Simulation summary

Crystal; Symmetry; Case; Method; Remark; Result
zinc-blende SiGe; F-43m; -; DFT (LDA); -; volume 21 Å3/atom
ordered Na₀.₅Li₀.₅Cl; P4/mmm, tetragonal; -3% biaxial strain in the (001) plane; GW (G0W0 from PBE); -; calculated E_g^dir 8.381 eV
LaTiO₂S; P4/mmm, tetragonal; -; PET-OMat-S (machine-learned potential); without LO-TO splitting; top zone-centre optical mode 447 1/cm
BaSr₂Hf₃O₉; P4/mmm, tetragonal; -; DFT (LDA); -; electron effective mass m* 0.46 mₑ